Compound & Symmetry & Case & Theory & Remark & Specific surface energy [J/m2] \\
\hline
(0 0 1)-oriented ScCo4Ge6 surface & I-42m & spin polarisation off & r²SCAN & - & 1.39 \\
(0 0 1)-oriented Li2AgAsS4 surface & I-42m & - & r²SCAN & - & 0.44 \\
(2 1 0)-oriented murdochite-type Ni6MnO8 surface & - & - & r²SCAN+U & - & 1.77 \\
(1 1 1)-oriented L12 Ni3Cu surface & - & - & r²SCAN & - & 1.98 \\
(1 1 0)-oriented Ba2AgInO4 surface & P4/mmm & - & r²SCAN & may be polar & 1.23 \\
(0 0 1)-oriented Fe2CoAl surface & Immm & - & r²SCAN & - & 2.34 \\
(0 1 1)-oriented TaVO5 surface & Pnma & - & r²SCAN & - & 0.69 \\
(0001)-oriented D019 Fe3Ge surface & P63/mmc & - & r²SCAN & - & 1.64 \\